First-principles data

Q: What does DFT (r2SCAN) give for NbCo4Ga [No. 216]?
A: The magnon stiffness is 285 meV Å² and the exchange stiffness is 9.2 pJ/m.